Relaxed structures from a DFT study of a Si vacancy near the interface of SiO2 on relaxed Si0.25Ge0.75(001)

They can include metastable forms and reference structures, such as a clean host or a free molecule. Learned potentials proposed many of the starting structures, and made any amorphous part.

A periodic cell (Ge140H8O144Si131), relaxed in HSE06:
423
Lattice="11.2212 11.2212 0 -11.2212 11.2212 0 0.0683 0.5976 30.4881" pbc="T T T"
O -0.636 5.538 0.071
O -0.69 16.849 0.108
O -0.058 0.298 0.365
O -5.799 9.285 0.435
O -0.083 11.528 0.379
Ge 1.666 7.398 0.476
O 5.376 9.292 0.471
O -7.603 11.092 0.455
O 3.58 11.112 0.473
Ge -4.527 12.385 0.497
Ge 6.673 12.389 0.498
Ge 1.669 18.641 0.494
Si 4.803 4.826 0.73
Si 4.805 16.058 0.73
Si 1.01 1.461 0.785
Si -4.511 6.378 0.752
Si -1.13 10.359 0.845
Si 10.098 10.361 0.809
Si 0.97 12.703 0.812
Si -4.531 17.603 0.756
Si -1.564 4.485 0.886
Si -1.578 15.744 0.902
Si -5.321 8.375 1.719
Si 5.885 8.372 1.733
Si -8.432 11.579 1.816
Si 2.759 11.6 1.835
Ge 2.908 5.808 1.882
Ge -5.543 14.148 1.926
Ge 5.671 14.155 1.928
Ge 2.909 17.038 1.885
Ge 0.111 8.628 1.97
Ge -2.871 11.406 2.047
Ge 8.352 11.401 2.014
Ge 0.099 19.858 1.968
Ge -0.133 3.025 2.084
Ge -0.155 14.274 2.104
Ge -2.873 5.744 2.336
Ge -2.902 16.976 2.35
Ge 1.466 4.394 3.343
Ge -6.923 7.279 3.285
Ge 4.292 7.271 3.29
Ge -4.159 9.815 3.342
Ge 7.068 9.819 3.326
Ge -9.632 10.02 3.316
Ge 1.589 10.019 3.324
Ge -7.044 12.826 3.335
Ge 4.171 12.836 3.339
Ge 1.468 15.625 3.349
Ge -1.357 18.5 3.442
Ge -1.499 1.598 3.496
Ge -1.348 7.275 3.45
Ge -1.506 12.836 3.518
Ge -4.205 15.407 3.593
Ge 7.027 15.408 3.583
Ge 0.045 0.139 4.743
Ge -5.625 11.31 4.704
Ge 5.599 11.309 4.69
Ge 0.045 11.366 4.749
Si 2.836 3.002 4.779
Ge -5.641 5.752 4.785
Ge 0.043 5.775 4.797
Ge 5.573 5.754 4.792
Si -8.305 8.624 4.762
Si 2.92 8.623 4.766
Si 8.481 8.615 4.848
Si 2.836 14.23 4.784
Ge 0.037 17.008 4.792
Si -2.737 8.61 4.864
Si -2.771 2.93 4.986
Si -2.778 14.166 5.003
Ge 1.487 7.22 6.144
Ge 1.48 18.446 6.143
Ge 1.438 1.587 6.15
Si -1.355 4.366 6.213
Si 4.187 4.372 6.184
Ge -4.153 7.147 6.171
Si -6.989 9.974 6.17
Si -1.351 10 6.191
Si 4.244 9.975 6.165
Si 9.868 9.986 6.178
Ge -4.217 12.714 6.21
Ge 7.009 12.702 6.199
Ge 1.443 12.813 6.156
Si -1.356 15.607 6.217
Si 4.191 15.592 6.184
Ge -4.156 18.387 6.162
Ge 0.029 2.971 7.593
Ge -2.76 5.727 7.612
Ge 2.839 5.774 7.592
Ge -5.58 8.595 7.554
Ge 0.034 8.594 7.578
Ge 5.641 8.597 7.563
Ge 8.474 11.338 7.601
Ge -8.377 11.371 7.573
Ge -2.736 11.375 7.615
Ge 2.859 11.37 7.567
Ge -5.621 14.196 7.575
Ge 0.036 14.213 7.59
Ge 5.598 14.175 7.567
Ge -2.754 16.99 7.603
Ge 2.834 16.997 7.583
Ge 0.029 19.82 7.582
Ge 1.444 4.356 9.015
Ge -6.984 7.196 8.995
Ge -1.391 7.187 9.013
Ge 4.237 7.205 9.011
Ge 7.069 9.943 9.027
Ge -4.147 9.955 9.001
Ge 1.463 9.968 9.024
Ge -7.014 12.807 9.021
Ge 4.217 12.793 9.035
Ge 9.844 12.782 9.027
Ge -1.379 12.852 9.05
Ge 7.063 15.498 9.038
Ge -4.162 15.57 9.021
Ge 1.449 15.585 9.026
Ge -1.389 18.428 9.034
Ge 1.45 21.186 9.037
Ge -0.02 5.719 10.413
Si -8.344 8.589 10.419
Si -2.781 8.584 10.405
Si 2.855 8.573 10.432
Ge -5.549 11.398 10.398
Ge 0.028 11.386 10.425
Ge 5.643 11.354 10.439
Si -8.377 14.216 10.418
Si 2.851 14.211 10.42
Ge -5.589 16.993 10.427
Ge 0.013 16.981 10.43
Ge 5.625 16.96 10.391
Si -2.783 19.807 10.447
Si 8.459 14.102 10.474
Si -2.732 14.277 10.475
Ge 0.012 22.584 10.467
Si -6.941 9.98 11.747
Si -1.414 9.969 11.743
Si -1.408 4.296 11.797
Ge 1.425 7.139 11.769
Ge -4.178 7.171 11.776
Si 4.234 9.958 11.796
Ge -9.754 12.828 11.818
Ge -4.127 12.847 11.806
Ge 1.448 12.844 11.813
Si -7.014 15.598 11.778
Si 4.244 15.561 11.78
Ge 1.493 18.361 11.784
Si -1.409 21.151 11.82
Ge 7.096 12.676 11.928
Si -1.393 15.689 11.903
Ge -4.188 18.433 11.852
Ge -0.056 8.542 13.098
Ge -8.232 11.432 13.141
Ge 0.041 19.777 13.127
Ge -0.018 2.954 13.244
Ge -2.802 5.702 13.157
Ge 2.767 5.672 13.212
Ge -5.61 8.581 13.184
Ge -2.727 11.38 13.19
Ge 2.883 11.385 13.162
Ge 5.663 14.226 13.192
Ge -5.533 14.331 13.169
Ge 0.02 14.259 13.238
Ge 2.87 16.915 13.218
Ge 5.549 8.562 13.272
Ge 8.433 11.114 13.426
Ge -2.713 17.196 13.37
Ge 1.371 9.959 14.428
Ge 1.506 21.21 14.389
Ge -1.402 7.082 14.557
Ge 4.046 7.164 14.627
Ge -4.122 9.929 14.578
Ge -1.384 12.843 14.644
Ge 4.329 12.783 14.598
Ge -6.84 12.878 14.592
Ge 4.179 18.409 14.625
Ge 1.401 4.305 14.745
Ge 9.81 12.744 14.668
Ge 1.487 15.546 14.728
Ge 7.004 15.65 14.694
Ge -4.192 15.746 14.69
Ge -1.271 18.676 14.901
Ge 7.024 9.535 14.998
Si -2.727 8.519 15.936
Si 2.618 8.596 15.938
Si 2.737 19.832 15.915
Ge 0.127 22.517 15.915
Ge 0.063 11.348 15.954
Ge 5.707 11.299 16.037
Ge -5.436 11.394 15.993
Si -8.345 14.087 16.049
Si 8.416 14.205 16.006
Si -2.794 14.277 15.99
Ge -0.018 5.801 16.146
Ge 5.513 5.918 16.109
Si 2.891 14.068 16.059
Ge 5.571 17.124 16.142
Ge 0.111 17.037 16.151
Si -0.796 20.51 16.844
Ge -7.403 10.389 17.041
Si -0.933 9.511 17.109
Ge 3.703 10.372 17.079
Si -9.163 12.054 17.129
Si 2.004 12.085 17.145
Si 6.911 7.667 17.159
Si 0.791 7.824 17.261
Si 7.175 12.737 17.327
Si -3.996 12.803 17.344
Si 0.982 18.989 17.297
Si -4.173 7.378 17.427
Si -6.984 15.532 17.398
Si 4.255 15.513 17.382
Ge -1.335 4.183 17.506
Ge -1.34 15.516 17.455
O -3.161 18.018 17.938
H -0.307 3.15 17.991
H -0.44 14.475 18.132
O 8.408 12.087 18.234
O -1.617 20.944 18.224
O -2.813 12.157 18.309
O -3.481 6.267 18.378
O 6.338 8.63 18.361
O 3.276 5.071 18.529
O -4.738 8.537 18.459
H -7.202 10.036 18.511
Si -5.678 13.914 18.524
Si 5.527 13.88 18.533
O 3.282 16.297 18.493
O -1.352 9.959 18.64
H 3.844 10.006 18.552
O -9.355 12.044 18.785
O 1.821 12.046 18.805
O 0.994 7.7 18.908
O -6.867 12.859 18.938
O 4.324 12.85 18.978
Si -2.386 17.014 18.98
O 1.11 18.957 18.956
Si -2.352 5.497 19.231
Si 9.001 10.913 19.169
Si -2.228 11.095 19.381
O 0.854 5.213 19.644
O 0.871 16.471 19.646
Si -8.284 12.823 19.714
Si 2.892 12.837 19.726
O -1.264 17.935 19.721
Si 2.345 4.631 19.781
O -1.299 6.607 19.785
O 2.229 14.287 19.84
Si 2.356 15.864 19.75
O 2.279 3.049 19.898
Si -4.574 9.154 19.949
Si 6.583 9.163 19.875
O 7.723 10.294 19.947
O -5.029 14.427 19.916
O 6.214 14.4 19.901
Si 0.301 6.703 19.976
O -3.53 10.379 20.031
Si 0.33 17.96 19.973
O 10.085 11.529 20.238
O -3.303 16.364 20.164
O -3.088 4.83 20.517
O -6.017 9.683 20.488
O 5.179 9.74 20.461
O -1.27 11.835 20.477
O 7.047 7.984 20.902
Si -4.558 15.619 20.874
O -4.081 8.005 20.995
Si 6.686 15.487 20.973
O 5.558 16.643 21.035
O -5.753 16.687 21.004
O 2.897 5.18 21.184
O 3.905 7.57 21.247
O -7.98 12.21 21.158
O 3.164 12.277 21.2
O 2.964 16.352 21.152
O 3.953 18.732 21.262
O 0.651 7.159 21.479
O 0.639 18.369 21.498
Si 4.142 6.039 21.696
Si -6.808 8.986 21.725
Si 4.396 9.038 21.705
Si 4.203 17.198 21.698
Si 10.599 11.373 21.787
Si -0.667 11.473 21.946
O -10.246 11.476 22.097
O -1.043 21.088 22.144
O -8.09 9.834 22.195
O 3.126 9.883 22.199
O -1.172 9.965 22.187
O 0.94 11.468 22.179
Si -8.644 11.355 22.342
O -4.271 14.889 22.288
Si 2.544 11.388 22.383
O 6.819 14.712 22.364
Si 6.911 8.011 22.522
Si -4.298 7.981 22.601
O 9.849 12.41 22.786
O -5.697 8.766 22.909
O 5.529 8.81 22.866
O -1.297 12.474 23.035
O -4.324 6.465 23.143
Si 0.496 6.917 23.065
O -4.323 17.733 23.101
Si 0.492 18.095 23.076
O 8.141 8.724 23.227
O 4.187 5.903 23.303
O 4.196 17.051 23.307
O -0.158 5.481 23.38
O -3.1 8.688 23.368
O -0.183 16.662 23.383
Si -1.581 9.142 23.499
Si -1.551 20.327 23.455
O -0.513 7.979 23.709
O -0.529 19.139 23.742
O 1.909 7.056 23.82
O -8.112 11.895 23.774
O 3.071 11.9 23.825
Si -4.642 14.345 23.773
O 1.914 18.228 23.814
O -6.002 13.476 23.9
Si 6.58 14.246 23.88
O 5.215 13.416 24.051
O -1.326 3.413 24.161
Si 9.36 13.133 24.157
O -3.501 13.307 24.233
Si -1.903 13.188 24.345
O 7.753 13.204 24.256
O -1.309 14.658 24.435
Si 3.19 6.357 24.495
Si 3.2 17.538 24.489
Si -1.077 4.93 24.586
Si -4.041 5.891 24.635
Si -4.067 17.167 24.601
O -4.709 15.678 24.711
Si -1.084 16.216 24.65
O -2.442 5.771 24.789
O -1.575 10.039 24.802
Si -7.083 12.647 24.785
O 6.574 15.61 24.775
O -2.472 17.032 24.784
O -1.58 21.233 24.755
Si 4.083 12.616 24.872
O 2.795 5.059 25.351
O 3.924 7.426 25.449
O 2.784 16.257 25.36
O 3.949 18.614 25.427
O 9.898 12.416 25.507
O -7.945 13.721 25.615
O -4.68 6.965 25.682
O 6.518 7.015 25.652
O -1.523 12.413 25.714
O 3.222 13.698 25.69
Si 10.256 10.898 25.913
O -6.408 11.634 25.884
O -0.291 5.019 25.987
Si -1.047 10.903 26.013
O 4.745 11.595 25.954
O -0.268 16.441 26.017
O 0.645 21.959 26.031
O 0.571 10.813 26.113
Si 3.241 3.907 26.38
Si -6.002 7.611 26.405
Si 5.202 7.619 26.42
Si 3.225 15.127 26.414
O -5.96 9.191 26.79
O 5.228 9.181 26.857
Si -6.668 10.619 27.145
O -6.562 15.455 27.073
O 4.653 15.47 27.076
Si 4.491 10.591 27.213
O 2.882 10.434 27.344
O 9.624 10.371 27.31
O -8.276 10.467 27.276
O -1.667 10.291 27.375
Si -9.769 11.024 27.411
Si 1.404 11.038 27.486
O 2.193 3.824 27.579
Si -0.504 5.039 27.578
O 2.197 15.071 27.631
Si -0.495 16.319 27.6
O -9.899 12.598 27.706
O 5.05 6.741 27.77
O 1.332 12.61 27.8
O 5.044 17.986 27.775
O -1.998 5.553 27.948
O -1.995 16.818 27.966
O -0.277 14.787 28.122
O -0.265 3.538 28.174
O 0.562 6.088 28.219
Si -5.972 16.417 28.218
Si 5.243 16.437 28.219
Si 1.194 2.84 28.35
O 0.582 17.31 28.302
Si 1.175 14.096 28.381
O -4.418 15.99 28.358
O 6.792 15.996 28.355
O -6.17 11.162 28.616
Si -0.88 21.008 28.64
O 0.686 21.459 28.601
Si -0.925 9.747 28.702
O 0.627 10.238 28.66
O 5.005 11.157 28.661
O -0.848 19.409 28.808
O -0.871 8.149 28.855
Si -3.148 5.43 29.076
Si -3.149 16.665 29.084
Si 0.182 7.061 29.465
Si 0.17 18.329 29.494
H 7.418 13.541 29.736
O -6.7 16.243 29.65
O 4.517 16.26 29.652
O -3.67 6.831 29.753
H -3.753 13.545 29.755
O -3.688 18.059 29.758
O 1.607 2.766 29.902
O 9.543 10.404 29.893
O 1.541 14.056 29.945
O -1.716 10.37 29.956
O -2.556 4.474 30.262
Si -6.095 11.322 30.258
Si 5.091 11.329 30.296
O -2.544 15.711 30.265
H 2.742 9.015 30.43
H 2.745 20.259 30.45

A periodic cell (Ge140H8O144Si131, charge -1, net moment 1 μB), relaxed in HSE06:
423
Lattice="11.2212 11.2212 0 -11.2212 11.2212 0 0.0683 0.5976 30.4881" pbc="T T T"
O -0.661 5.608 0.129
O -0.599 16.752 0.111
O -0.053 0.325 0.369
O -0.081 11.532 0.359
Ge 1.682 7.431 0.509
O -5.822 9.297 0.46
O 5.38 9.29 0.457
O -7.615 11.119 0.451
O 3.587 11.114 0.45
Ge -4.523 12.398 0.507
Ge 6.685 12.386 0.495
Ge 1.699 18.631 0.506
Si 4.809 4.829 0.709
Si 4.817 16.047 0.733
Si -4.524 17.603 0.741
Si 1 1.496 0.814
Si -4.517 6.384 0.757
Si -1.131 10.365 0.825
Si 10.115 10.381 0.834
Si 0.966 12.705 0.809
Si -1.57 4.512 0.912
Si -1.567 15.708 0.892
Si -5.329 8.373 1.727
Si 5.89 8.371 1.721
Si -8.438 11.596 1.82
Si 2.762 11.597 1.813
Ge 2.917 5.808 1.874
Ge 5.677 14.145 1.928
Ge -5.542 14.159 1.922
Ge 2.919 17.018 1.889
Ge 0.101 8.643 1.971
Ge -2.868 11.404 2.036
Ge 8.357 11.407 2.027
Ge 0.117 19.859 1.965
Ge -0.148 3.044 2.111
Ge -0.167 14.247 2.121
Ge -2.886 16.97 2.322
Ge -2.896 5.75 2.354
Ge 1.473 4.402 3.342
Ge -6.921 7.264 3.287
Ge 4.3 7.266 3.283
Ge -4.156 9.814 3.328
Ge 7.067 9.813 3.319
Ge -9.622 10.021 3.314
Ge 1.585 10.026 3.316
Ge -7.036 12.831 3.329
Ge 4.168 12.825 3.326
Ge 1.462 15.611 3.341
Ge -1.351 7.279 3.441
Ge -1.349 18.493 3.427
Ge -1.505 1.603 3.511
Ge -1.513 12.812 3.527
Ge -4.193 15.409 3.578
Ge 7.017 15.399 3.59
Ge 0.046 0.133 4.737
Si 2.912 8.616 4.749
Ge -5.62 11.305 4.689
Ge 5.591 11.299 4.679
Si 2.84 3.001 4.768
Ge 5.579 5.745 4.781
Ge 0.041 5.78 4.783
Si -8.303 8.613 4.755
Si -2.74 8.612 4.846
Si 8.481 8.601 4.833
Ge 0.04 11.351 4.751
Si 2.827 14.214 4.77
Ge 0.036 16.995 4.781
Ge 5.572 16.962 4.787
Si -2.781 2.93 4.994
Si -2.785 14.153 4.996
Ge 1.445 1.582 6.133
Ge -4.151 7.15 6.143
Ge 1.478 7.217 6.134
Si -6.98 9.964 6.15
Ge 1.435 12.8 6.144
Ge 1.478 18.431 6.13
Si -1.356 4.372 6.197
Si 4.19 4.362 6.172
Si -1.36 9.985 6.185
Si 4.234 9.963 6.15
Si 9.866 9.972 6.162
Ge -4.221 12.7 6.204
Ge 6.996 12.692 6.188
Si -1.359 15.59 6.204
Si 4.176 15.576 6.17
Ge -4.155 18.373 6.15
Ge -5.577 8.579 7.531
Ge 5.628 8.577 7.54
Ge -8.366 11.361 7.545
Ge 0.031 2.972 7.56
Ge -2.758 5.747 7.583
Ge 2.832 5.762 7.568
Ge 0.019 8.581 7.571
Ge -2.748 11.35 7.609
Ge 8.466 11.324 7.575
Ge 2.843 11.354 7.551
Ge -5.628 14.176 7.565
Ge 0.024 14.188 7.579
Ge 5.581 14.164 7.552
Ge -2.761 16.965 7.588
Ge 2.821 16.974 7.572
Ge 0.025 19.802 7.563
Ge 1.442 4.342 8.994
Ge -6.98 7.176 8.961
Ge -1.395 7.177 9.018
Ge 4.226 7.182 8.988
Ge -4.16 9.927 8.997
Ge 7.057 9.926 8.992
Ge 1.447 9.952 9.009
Ge -7.017 12.785 9.014
Ge -1.386 12.816 9.038
Ge 4.197 12.776 9.014
Ge 9.842 12.783 8.975
Ge -4.167 15.54 9.006
Ge 7.049 15.53 8.978
Ge 1.436 15.555 9.013
Ge -1.393 18.401 9.011
Ge 1.463 21.172 8.993
Ge -0.002 5.712 10.403
Si -2.797 8.564 10.414
Si 2.842 8.556 10.402
Ge 5.629 11.337 10.4
Ge -5.571 11.355 10.397
Ge 0.018 11.357 10.427
Si -8.387 14.197 10.397
Si 2.835 14.183 10.413
Si 8.462 14.159 10.372
Ge -0.013 16.935 10.41
Ge 5.612 16.949 10.377
Ge -5.612 16.955 10.396
Si -2.801 19.781 10.401
Si 2.879 19.779 10.373
Ge 0.026 22.582 10.393
Si -2.754 14.215 10.456
Si -6.978 9.939 11.742
Ge 1.496 18.325 11.714
Si -1.406 21.16 11.707
Si -1.407 4.289 11.759
Ge 1.455 7.113 11.771
Ge -4.205 7.151 11.787
Si -1.427 9.946 11.755
Si 4.229 9.925 11.761
Ge -9.772 12.81 11.787
Ge -4.151 12.793 11.805
Ge 1.448 12.805 11.818
Ge 7.076 12.775 11.77
Si -7.023 15.559 11.765
Si 4.221 15.55 11.764
Ge -4.211 18.396 11.796
Si -1.42 15.616 11.871
Ge 0.025 19.745 12.993
Ge -2.791 5.683 13.138
Ge -0.042 8.519 13.081
Ge -8.304 11.375 13.127
Ge -0.012 2.961 13.212
Ge 2.837 5.684 13.229
Ge -5.657 8.549 13.204
Ge 5.523 8.501 13.227
Ge -2.748 11.344 13.214
Ge 8.469 11.301 13.166
Ge 2.91 11.351 13.16
Ge -0.001 14.202 13.235
Ge 5.663 14.225 13.157
Ge -5.576 14.253 13.159
Ge 2.83 16.882 13.205
Ge -2.842 17.028 13.287
Ge 1.406 9.907 14.422
Ge 1.402 21.16 14.364
Ge -1.391 7.065 14.541
Ge 7.088 9.833 14.553
Ge -4.164 9.898 14.603
Ge 9.82 12.739 14.62
Ge -6.921 12.809 14.576
Ge 4.374 12.764 14.589
Ge 4.101 18.379 14.642
Ge -1.291 18.463 14.597
Ge 1.42 4.288 14.701
Ge 4.195 7.038 14.738
Ge -1.393 12.804 14.678
Ge 1.475 15.477 14.727
Ge 7.021 15.622 14.668
Ge -4.329 15.676 14.716
Si -2.713 8.499 15.931
Si 2.675 8.523 15.903
Ge 0.108 11.31 15.947
Si 2.576 19.771 15.911
Ge -0.101 22.316 15.923
Ge -5.532 11.338 16.011
Ge 5.808 11.283 16.013
Si -8.472 13.962 16.028
Si -2.874 14.228 15.97
Si 8.436 14.168 15.992
Ge 0.011 5.785 16.112
Si 2.93 14.038 16.055
Ge 0.022 16.955 16.069
Ge 5.591 17.107 16.094
Ge -5.532 17.125 16.364
Si -1.285 20.176 16.36
Ge -7.533 10.31 17.035
Ge 3.793 10.3 17.008
Si -0.905 9.485 17.102
Si -9.345 11.933 17.131
Si 2.083 12.022 17.12
Si 0.83 7.799 17.247
Si 0.678 18.985 17.193
Si -7.052 15.444 17.253
Si 4.374 15.451 17.345
Si -4.161 7.346 17.411
Si 7.278 12.682 17.382
Si -4.067 12.766 17.352
Ge -1.482 15.551 17.434
Ge -1.309 4.168 17.462
H -0.291 3.133 17.959
H -0.543 14.545 18.125
Si -2.719 19.949 18.205
O 8.488 12.037 18.337
O -2.854 12.116 18.285
O 3.215 4.993 18.416
O -3.501 6.22 18.372
O -4.734 8.502 18.445
H -7.328 9.938 18.502
H 3.983 9.934 18.476
Si 5.607 13.82 18.541
Si -5.801 13.861 18.482
O 3.538 16.272 18.533
O -2.861 18.362 18.502
O 6.967 9.275 18.561
O -1.344 9.946 18.628
O -9.465 12.013 18.794
O 1.905 11.977 18.784
O 1.015 7.651 18.898
O -6.935 12.742 18.912
O 0.769 18.994 18.859
O 4.406 12.776 18.96
Si -2.342 5.458 19.195
Si -2.326 16.986 19.175
O -1.822 20.906 19.223
Si -2.241 11.074 19.355
O 1.123 16.535 19.535
O 0.834 5.154 19.613
Si 2.344 4.593 19.707
O -1.299 6.582 19.745
Si 8.906 11.185 19.653
Si -8.346 12.766 19.694
Si 2.964 12.8 19.688
O 2.318 14.263 19.729
Si 2.54 15.835 19.725
O 2.286 3.017 19.91
Si 0.302 6.647 19.946
Si -4.578 9.127 19.93
O 6.17 14.408 19.942
O -5.261 14.459 19.898
O -3.528 10.346 20.023
Si 0.413 17.901 20.004
Si 6.658 9.617 20.127
O -1.139 17.524 20.143
O -3.351 16.239 20.18
O -1.291 11.84 20.445
O -3.049 4.77 20.49
O -6.026 9.651 20.466
O 5.101 9.849 20.507
O 7.523 10.947 20.505
O 10.068 11.927 20.521
Si -4.668 15.599 20.844
O -4.082 7.99 20.989
O 7.156 8.354 21.041
Si 6.732 15.464 21
O -5.736 16.791 20.995
O 2.915 5.216 21.076
O -8.057 12.155 21.148
O 5.652 16.657 21.141
O 3.198 12.298 21.192
O 3.093 16.232 21.182
O 3.965 18.691 21.248
O 3.88 7.632 21.263
O 0.641 7.076 21.464
O 0.881 18.367 21.479
Si 4.122 6.085 21.65
Si -6.813 8.956 21.707
Si 4.341 9.097 21.739
Si 4.255 17.178 21.737
Si -0.671 11.512 21.913
Si 10.602 11.519 22.009
O -8.095 9.794 22.198
O 3.05 9.919 22.227
O -1.089 9.978 22.164
O 0.932 11.593 22.158
O -1.206 21.252 22.186
O -10.246 11.443 22.279
O -4.392 14.861 22.257
Si -8.634 11.317 22.381
Si 2.53 11.45 22.378
O 6.911 14.687 22.393
Si -4.282 8.019 22.596
Si 6.894 8.171 22.628
O -5.705 8.76 22.897
O 5.461 8.899 22.923
Si 0.46 6.863 23.047
O -1.358 12.484 22.996
Si 0.539 18.134 23.037
O 9.956 12.516 23.095
O -4.339 17.847 23.083
O -4.255 6.524 23.187
O 4.137 5.9 23.256
O -3.11 8.813 23.319
O -0.204 5.435 23.403
O -0.142 16.701 23.35
O 4.194 17.109 23.35
O 8.082 8.829 23.467
Si -1.56 9.162 23.458
Si -1.579 20.394 23.483
O -0.576 7.927 23.645
O -0.56 19.174 23.564
O 1.858 7.02 23.833
O -8.047 11.851 23.792
O 3.068 11.962 23.816
Si -4.675 14.383 23.773
Si 6.598 14.282 23.915
O 1.896 18.291 23.893
O -6.009 13.497 23.97
O 5.216 13.471 24.056
O -3.5 13.389 24.24
Si -1.906 13.223 24.315
O 7.737 13.247 24.397
Si 9.344 13.184 24.426
O -1.259 14.676 24.391
O -1.338 3.454 24.513
Si 3.169 6.339 24.472
Si 3.194 17.588 24.531
Si -1.064 16.243 24.597
Si -4.063 17.222 24.556
Si -1.065 5.006 24.7
Si -4.024 5.944 24.679
O -4.73 15.746 24.666
O -2.466 17.043 24.709
O -1.494 10.029 24.779
Si -7.079 12.636 24.827
O 6.579 15.666 24.777
O -1.415 21.244 24.804
O -2.432 5.842 24.89
Si 4.087 12.656 24.869
O 2.81 5.033 25.336
O 3.921 7.409 25.416
O 2.789 16.292 25.389
O 3.943 18.654 25.48
O 6.532 7.046 25.641
O -7.981 13.691 25.645
O -4.684 7.005 25.72
O -1.531 12.424 25.673
O 3.23 13.729 25.705
O 9.792 12.4 25.765
O -6.401 11.64 25.935
O 4.748 11.616 25.938
O -0.206 5.224 26.042
Si -1.023 10.928 25.986
Si 10.278 10.889 26.028
O -0.277 16.483 25.98
O 0.594 10.877 26.105
O 0.67 22.037 26.137
Si 3.248 3.895 26.381
Si 5.194 7.621 26.391
Si 3.246 15.157 26.428
Si -6.003 7.636 26.452
O -5.946 9.21 26.849
O 5.209 9.185 26.828
O -6.542 15.437 27.053
O 4.687 15.492 27.068
Si -6.655 10.635 27.2
Si 4.498 10.605 27.194
O -1.645 10.306 27.345
O 2.89 10.46 27.338
O 9.636 10.253 27.366
O -8.259 10.474 27.365
Si -9.745 11.044 27.521
Si 1.42 11.077 27.484
O 2.223 3.842 27.604
Si -0.454 5.103 27.622
Si -0.484 16.351 27.565
O 5.045 6.736 27.738
O 2.24 15.102 27.665
O -9.851 12.609 27.849
O 1.364 12.645 27.816
O 5.049 17.998 27.814
O -1.956 5.601 27.981
O -1.981 16.841 27.951
O -0.241 3.571 28.145
O -0.254 14.817 28.078
Si -5.959 16.415 28.191
Si 5.271 16.443 28.227
O 0.619 6.095 28.328
O -4.402 16.001 28.326
O 6.828 16.022 28.345
O 0.601 17.338 28.263
Si 1.214 2.886 28.396
Si 1.192 14.133 28.385
O 0.637 10.27 28.647
O -6.136 11.194 28.65
O 5.024 11.159 28.643
Si -0.912 9.768 28.681
Si -0.867 20.966 28.716
O 0.694 21.439 28.676
O -0.843 8.172 28.85
O -0.845 19.376 28.919
Si -3.123 5.456 29.086
Si -3.137 16.673 29.063
Si 0.192 7.103 29.525
Si 0.216 18.291 29.518
O -6.68 16.24 29.628
H -3.766 13.544 29.749
H 7.433 13.545 29.737
O 4.547 16.232 29.655
O -3.68 18.062 29.743
O -3.662 6.848 29.765
O -1.715 10.387 29.93
O 9.541 10.409 29.933
O 1.585 2.87 29.96
O 1.517 14.098 29.957
O -2.535 15.71 30.238
O -2.535 4.491 30.267
Si -6.092 11.342 30.291
Si 5.102 11.329 30.281
H 2.752 9.047 30.453
H 2.775 20.242 30.453
